With r2SCAN meta-GGA, we obtain for Ca2Ni4GeSi in P-3m1 a number of 3p electrons per silicon atom in filled states of 3.5 and a band center ε_3p − EF of occupied Si states of -3.51 eV.
With r2SCAN meta-GGA, we obtain for HfZr₂Pd₉ in P4/mmm a volume of 15.9 Å³/atom.
Calculations on Rb2UO2Cl4·2H2O in P-1 with r2SCAN shifted to the HSE06 gap yield a photon energy hν at the 1 per micron onset of direct absorption of 4.52 eV, a computed excess of the optical onset over the energy gap of 0.25 eV, a photon energy hν at the 10 per micron onset of direct absorption of 4.69 eV, a direct-transition absorption coefficient α(589 nm) of 0.00 per μm and an ideal solar cell efficiency η (thickness L = 0.5 μm, direct absorption) of 0.0 %.
With r2SCAN+SOC, we obtain for C₇H₁₃O₈N in P1 a valence-band spin-splitting energy of 0.00 meV and a spin splitting ΔCB of 0.00 meV.